HSE06 gives Lu4(Te4O10)(SO4)4 (space group P-1, no. 2) a calculated electronic band gap of 5.2 eV.